{"compound": "antiparallel-stacked PtSe2 bilayer (interlayer sliding, AbC AcB → AbC BaC)", "system": "vertical pressure Pz = 4 GPa, site labels in bottom-up order, uppercase anions", "method": "rev-vdW-DF2", "remark": "not checked against measurements; sensitive to the choice of valence shells", "sliding barrier [meV per unit cell]": 67.78, "sliding barrier per area [meV/Å²]": 5.678, "peak interlayer shear stress [MPa]": 1317}
{"compound": "amorphous multicomponent oxide with In, Ga and Zn cations in a mole ratio of 3:1:2", "system": "In atom (bonded to 5 O at 2.04 to 2.21 Å), no defects, quench #4", "method": "r2SCAN", "remark": "such values missed their lab check, which had only other elements; a learned potential made the glass", "quadrupole coupling C_Q of ¹¹⁵In [MHz]": -192, "field-gradient asymmetry η": 0.28}
{"compound": "W(110) surface reaction H* + ZnCl* → HCl* + Zn*", "method": "r2SCAN+rVV10//rev-vdW-DF2", "remark": "the same calculation in rev-vdW-DF2 missed its lab check; no saddle was found on the path", "energy of the proposed path's top above the separately adsorbed reactants [eV]": 2.44}
{"compound": "fluorinated silica glass (SiOF) at 7 at.% F (simulated as Si36F8O68)", "system": "reaction Si-F + HCl → Si-Cl + HF of one molecule with one Si-F bond, scissile bond 1.58 Å, one site picked for a low-lying TS, Si reaction center bound to F (1.58 Å), O (1.60 Å), O (1.61 Å) and O (1.61 Å), departing F bound to 1 Si", "method": "r2SCAN on r2SCAN+rVV10 geometries", "remark": "barely checked against measurements; the glass is a bond-switching model; probably about 0.2 eV too low, to judge by coupled cluster on molecules", "transition-state energy (relative to the free gas and the empty glass) [eV]": 1.67, "activation barrier (from the molecule's lowest state beside the bond) [eV]": 1.65}
{"compound": "an isolated pair of neutral H and Te atoms", "system": "lowest electronic state found, spin-unrestricted", "method": "scalar-relativistic r2SCAN", "net number of unpaired spins (0.25 Å apart)": 1, "net number of unpaired spins (0.3 Å apart)": 1, "net number of unpaired spins (0.35 Å apart)": 1, "net number of unpaired spins (0.4 Å apart)": 1, "net number of unpaired spins (0.45 Å apart)": 1, "net number of unpaired spins (0.5 Å apart)": 1}
{"compound": "dissociation of adsorbed SiF2CH3 into adsorbed SiFCH3 and an adsorbed F atom on Si-terminated PtSi(011) (axes b < a < c)", "method": "rev-vdW-DF2", "remark": "not checked against measurements", "reaction energy (each species adsorbed separately) [eV]": -0.03}
{"compound": "wurtzite AlN with Ca on 16.7% of the cation sites and Si on 16.7% of the cation sites", "system": "(0001) film at -3% biaxial strain, one quasi-random Al32Ca8Si8N48 cell, single domain", "method": "r2SCAN+rVV10", "remark": "this method missed its lab check; functionals disagree widely", "piezoelectric constant d33,f of a clamped film (along its normal) [pm/V]": 1.36}
{"compound": "aqueous conversion of [Y(NH3)(OH)(H2O)6]²⁺ (dodecahedral, singlet) to [Y(NH3)(OH)(H2O)4]²⁺ (octahedral, singlet)", "system": "water in the balanced reaction taken as liquid", "method": "r2SCAN-D4/SMD//B3LYP-D4 with no outer waters", "remark": "not checked against measurements", "standard Gibbs energy change at 25 °C [kJ/mol]": 10.7}
{"compound": "Pd2Al3", "space_group": "P-3m1", "system": "0.2 at% Pd above stoichiometry", "method": "PBEsol + transition-state theory with r2SCAN vibrations", "remark": "the same calculation in r2SCAN missed its lab check on diffusion in compounds; a lower path may exist", "Arrhenius activation energy at 300 °C of the net-transport (not tracer) diffusivity of whole formula units (in the basal plane) [eV]": 2.10, "log10 of the net-transport (not tracer) diffusivity of whole formula units in cm²/s at 100 °C (in the basal plane)": -30.6, "log10 of the net-transport (not tracer) diffusivity of whole formula units in cm²/s at 300 °C (in the basal plane)": -20.7, "log10 of the net-transport (not tracer) diffusivity of whole formula units in cm²/s at 400 °C (in the basal plane)": -18.0}
{"compound": "addition MoOF4(g) + SiH2Cl2(g) → Mo(SiH2ClO)ClF4(g)", "method": "CCSD(T)//ωB97X-D3(BJ)", "remark": "not checked against measurements; its basis overbinds saddles with such heavy atoms, so the barrier is probably too low", "activation enthalpy at 298 K (from separated reactants, singlet path) [kJ/mol]": 123.9}
{"compound": "the Σ3 (11 11 -7)/(-1 -1 17)[1-10] asymmetric tilt grain boundary in fcc Cu", "method": "r2SCAN", "shortest Cu-Cu distance [Å]": 2.38}
{"compound": "the gas-phase dissociative electron attachment e⁻ + CdMe → Cd + CH3⁻", "method": "ωB97M-V//ωB97X-D3(BJ)", "remark": "not checked against measurements", "thermochemical threshold energy at 0 K [eV]": 0.41}
{"compound": "hydroxylated (-111) surface of monoclinic ZrO2, with 4.5 bridging OH groups per nm²", "system": "reaction O-H* + Mo(C6H6)2 → O-Mo(C6H6)(C6H6·H)*, surface cell area 1.33 nm²", "method": "HSE06-D3(BJ)//r2SCAN+rVV10", "remark": "not checked against measurements; a structure isn't fully relaxed", "reaction energy (from the separated reactants to the adsorbed products) [eV]": -0.21}
{"compound": "isolated Y⁰–Ir⁰ atom pair", "system": "head-on impact, CM-frame energies, lowest electronic state obtained", "method": "scalar-relativistic CCSD(T)", "remark": "not checked against measurements", "distance of closest approach (at 300 eV) [Å]": 0.947}
{"compound": "pristine (-111) facet of m-HfO2", "system": "O atom (bonded to C, and to Hf of the surface) of intact adsorbed acetic acid, adsorption density 0.76 nm⁻²", "method": "r2SCAN ΔSCF on r2SCAN+rVV10 geometries", "remark": "its lab check passed, but had no case like this; at best metastable, as a reacted form is lower", "core-level O 1s binding energy (from the vacuum level of the adsorbate-free surface, calibrated to one measured line) [eV]": 536.27, "core-level O 1s binding-energy shift (relative to the substrate's own line) [eV]": 0.78, "initial-state part of the O 1s shift (relative to the substrate's own line) [eV]": -0.21, "final-state (screening) part of the O 1s shift (relative to the substrate's own line) [eV]": 0.99}
{"compound": "ligand redistribution B(CH3)3(g) + BH3(g) → BH(CH3)2(g) + BH2CH3(g)", "method": "ωB97X-D3(BJ)", "B-C distance (reacting bond in the first reactant) [Å]": 1.58, "B-C Mayer bond order (reacting bond in the first reactant)": 1.19, "Hirshfeld charge on the B in the first reactant [e]": 0.20, "B-H distance (reacting bond in the second reactant) [Å]": 1.20, "B-H Mayer bond order (reacting bond in the second reactant)": 0.98, "Hirshfeld charge on the B in the second reactant [e]": 0.18}